Compound & System & Functional & Remark & Result \\
\hline
amorphous mixed oxide of indium, gallium and zinc in the atomic proportions 1:4:1 & Ga atom (bonded to 4 O; 3.29 Å from the defect) at an O vacancy (charge 0; the missing O was bonded to 3 Ga; nearest metals Ga at 1.5 Å, Ga at 1.7 Å, Ga at 2.5 Å, Ga at 3.3 Å and Ga at 3.5 Å) & LAK on r²SCAN geometries & such values missed their lab check; a learned potential made the glass & ⁷¹Ga QCC (C_Q) 24.0 MHz \\
amorphous mixed oxide of indium, gallium and zinc in the atomic proportions 2:1:3 & Ga atom (bonded to 4 O; 2.76 Å from the defect) at interstitial H (charge +1; as a hydroxyl; nearest metals Zn at 2.6 Å, Ga at 2.8 Å, In at 2.8 Å, In at 2.8 Å and Ga at 2.9 Å) & HSE06 on r²SCAN geometries & such values missed their lab check; a learned potential made the glass; includes a lasting rearrangement of the glass & ⁷¹Ga QCC (C_Q) -13.4 MHz \\
amorphous In-Ga-O with In:Ga = 1:5 & Ga atom (bonded to 5 O; 2.48 Å from the defect) at interstitial H (charge +1; as a hydroxyl; nearest metals Ga at 2.5 Å, Ga at 2.6 Å, In at 2.8 Å, Ga at 2.8 Å and Ga at 2.8 Å) & r2SCAN meta-GGA & such values missed their lab check; a learned potential made the glass; includes a lasting rearrangement of the glass & ⁷¹Ga QCC (C_Q) -14.8 MHz; electric field gradient asymmetry parameter 0.77 \\
a-Ga2O3 & Ga atom (bonded to 4 O at 1.81 to 1.90 Å), undefected host, quenched structure no. 5 & HSE06 on r²SCAN geometries & such values missed their lab check; a learned potential made the glass & ⁷¹Ga QCC (C_Q) -25.7 MHz \\
amorphous Ga-Zn oxide (Ga:Zn = 2:1) & Ga atom (bonded to 4 O; 3.85 Å from the defect) at an O vacancy holding one H (charge -1; as H on metal; the missing O was bonded to 2 Ga and 1 Zn; nearest metals Ga at 1.8 Å, Ga at 1.9 Å, Ga at 3.1 Å, Ga at 3.1 Å and Zn at 3.3 Å) & LAK on r²SCAN geometries & such values missed their lab check; a learned potential made the glass; metals trap two of the electrons & ⁷¹Ga QCC (C_Q) -22.6 MHz \\
amorphous In-Ga-Zn oxide (In:Ga:Zn = 1:3:2) & Ga atom (bonded to 4 O; 2.68 Å from the defect) at interstitial H (charge +1; as a hydroxyl; nearest metals Ga at 2.4 Å, In at 2.6 Å, Ga at 2.7 Å, Zn at 2.9 Å and Ga at 3.2 Å) & LAK on r²SCAN geometries & such values missed their lab check; a learned potential made the glass & ⁷¹Ga QCC (C_Q) 13.1 MHz \\
amorphous In-Ga-O with In:Ga = 3:1 & Ga atom (bonded to 4 O at 1.82 to 1.89 Å), undefected host, quenched structure no. 7 & r2SCAN meta-GGA & such values missed their lab check; a learned potential made the glass; the sign means little, as η is near 1 & ⁷¹Ga QCC (C_Q) -12.7 MHz; electric field gradient asymmetry parameter 0.97 \\
amorphous mixed oxide of indium, gallium and zinc in the atomic proportions 1:2:1 & Ga atom (bonded to 4 O; 3.79 Å from the defect) at an O vacancy (charge +2; the missing O was bonded to 2 In, 1 Ga and 1 Zn; nearest metals In at 2.3 Å, In at 2.5 Å, Ga at 2.5 Å, Zn at 2.5 Å and In at 3.3 Å) & HSE06 on r²SCAN geometries & such values missed their lab check; a learned potential made the glass & ⁷¹Ga QCC (C_Q) 14.0 MHz \\
amorphous In-Ga-O with In:Ga = 1:2 & Ga atom (with a share of the trapped electrons; neighbours O at 1.89, 1.95 and 2.01 Å; nearest metal In at 2.78 Å; 1.53 Å from the defect) at an O vacancy (charge 0; the missing O was bonded to 3 Ga; nearest metals Ga at 1.5 Å, In at 2.2 Å, Ga at 2.8 Å, Ga at 2.9 Å and Ga at 3.4 Å) & LAK on r²SCAN geometries & such values missed their lab check; a learned potential made the glass & ⁷¹Ga QCC (C_Q) 24.7 MHz; electric field gradient asymmetry parameter 0.66 \\
amorphous Ga-Zn-O with Ga:Zn = 1:1 & Ga atom (bonded to 4 O at 1.81 to 1.89 Å) (the lower in coupling of 2 such), undefected host, quenched structure no. 5 & HSE06 on r²SCAN geometries & such values missed their lab check; a learned potential made the glass & ⁷¹Ga QCC (C_Q) -15.4 MHz \\
amorphous mixed oxide of indium, gallium and zinc in the atomic proportions 2:3:1 & Ga atom (bonded to 4 O; 3.37 Å from the defect) at interstitial H (charge -1; as a hydroxyl; nearest metals Zn at 2.4 Å, Zn at 2.5 Å, In at 2.6 Å, Ga at 2.9 Å and Ga at 3.3 Å) & r2SCAN meta-GGA & such values missed their lab check; a learned potential made the glass; metals trap two of the electrons, and in HSE06 such forms are almost never as stable as charge +1; includes a lasting rearrangement of the glass & ⁷¹Ga QCC (C_Q) 22.8 MHz; electric field gradient asymmetry parameter 0.45 \\
amorphous Ga-Zn-O with Ga:Zn = 1:2 & Ga atom (bonded to 4 O; 3.67 Å from the defect) at interstitial H (charge -1; as H on metal; nearest metals Zn at 1.6 Å, Zn at 1.7 Å, Ga at 2.5 Å, Zn at 2.9 Å and Zn at 2.9 Å) & r2SCAN meta-GGA & such values missed their lab check; a learned potential made the glass; usually not the lowest form at this charge; includes a lasting rearrangement of the glass & ⁷¹Ga QCC (C_Q) -25.1 MHz; electric field gradient asymmetry parameter 0.66 \\
amorphous InGaZnO4 & Ga atom (bonded to 4 O; 2.80 Å from the defect) at an O vacancy holding one H (charge -1; as H on metal; the missing O was bonded to 1 In, 2 Ga and 1 Zn; nearest metals Ga at 1.5 Å, Zn at 1.7 Å, In at 2.4 Å, Ga at 2.5 Å and Ga at 2.9 Å) & LAK on r²SCAN geometries & such values missed their lab check; a learned potential made the glass; it may ionize in a larger cell; metals trap two of the electrons, and in HSE06 such forms are almost never as stable as charge +1 & ⁷¹Ga QCC (C_Q) -13.2 MHz \\
amorphous In-Ga-O with In:Ga = 2:1 & Ga atom (neighbours O at 1.82, 1.82, 1.85 and 1.95 Å; nearest metal In at 3.04 Å; 3.04 Å from the defect) at interstitial H (charge +1; as a hydroxyl; nearest metals In at 2.5 Å, In at 2.5 Å, In at 2.6 Å, In at 2.9 Å and Ga at 3.0 Å) & HSE06 on r²SCAN geometries & such values missed their lab check; a learned potential made the glass & ⁷¹Ga QCC (C_Q) -26.7 MHz; electric field gradient asymmetry parameter 0.70 \\
amorphous mixed oxide of indium, gallium and zinc in the atomic proportions 3:2:1 & Ga atom (bonded to 4 O; 2.36 Å from the defect) at interstitial H (charge -1; as a hydroxyl; nearest metals Ga at 2.4 Å, In at 2.5 Å, In at 2.8 Å, In at 3.0 Å and In at 3.6 Å) & LAK on r²SCAN geometries & such values missed their lab check; a learned potential made the glass; it may ionize in a larger cell; metals trap two of the electrons, and in HSE06 such forms are almost never as stable as charge +1 & ⁷¹Ga QCC (C_Q) -19.7 MHz \\
amorphous In-Ga-Zn oxide (In:Ga:Zn = 4:1:1) & Ga atom (bonded to 4 O; 3.26 Å from the defect) at an O vacancy (charge 0; the missing O was bonded to 2 In, 1 Ga and 1 Zn; nearest metals Zn at 1.7 Å, Ga at 1.7 Å, In at 2.4 Å, In at 2.4 Å and Ga at 3.3 Å) & HSE06 on r²SCAN geometries & such values missed their lab check; a learned potential made the glass & ⁷¹Ga QCC (C_Q) 16.9 MHz \\
amorphous Ga-Zn oxide (Ga:Zn = 5:1) & Ga atom (bonded to 4 O; 3.17 Å from the defect) at an O vacancy holding one H (charge -1; as H on metal; the missing O was bonded to 3 Ga; nearest metals Ga at 1.9 Å, Ga at 2.0 Å, Ga at 2.5 Å, Ga at 2.9 Å and Zn at 3.0 Å) & LAK on r²SCAN geometries & such values missed their lab check; a learned potential made the glass; metals trap two of the electrons; includes a lasting rearrangement of the glass; the sign means little, as η is near 1 & ⁷¹Ga QCC (C_Q) 11.1 MHz \\
amorphous mixed oxide of indium, gallium and zinc in the atomic proportions 1:1:2 & Ga atom (bonded to 4 O; 3.21 Å from the defect) at an O vacancy holding two H (charge +2; as one H on metal and a hydroxyl; the missing O was bonded to 1 Ga and 2 Zn; nearest metals Ga at 1.9 Å, Zn at 2.0 Å, Zn at 2.5 Å, Ga at 3.3 Å and Zn at 3.4 Å) & LAK on r²SCAN geometries & such values missed their lab check; a learned potential made the glass & ⁷¹Ga QCC (C_Q) -5.1 MHz \\
amorphous In-Ga-O with In:Ga = 1:1 & Ga atom (bonded to 4 O; 2.35 Å from the defect) at interstitial H (charge -1; as a hydroxyl; nearest metals Ga at 2.3 Å, Ga at 2.6 Å, In at 2.6 Å, Ga at 2.7 Å and In at 2.7 Å) & LAK on r²SCAN geometries & such values missed their lab check; a learned potential made the glass; metals trap two of the electrons, and in HSE06 such forms are almost never as stable as charge +1; includes a lasting rearrangement of the glass & ⁷¹Ga QCC (C_Q) -9.3 MHz \\
amorphous mixed oxide of indium, gallium and zinc in the atomic proportions 3:1:1 & Ga atom (bonded to 4 O; 3.94 Å from the defect) at interstitial H (charge +1; as a hydroxyl; nearest metals In at 2.6 Å, In at 2.6 Å, In at 2.6 Å, Ga at 2.7 Å and In at 2.8 Å) & LAK on r²SCAN geometries & such values missed their lab check; a learned potential made the glass; includes a lasting rearrangement of the glass & ⁷¹Ga QCC (C_Q) -14.4 MHz \\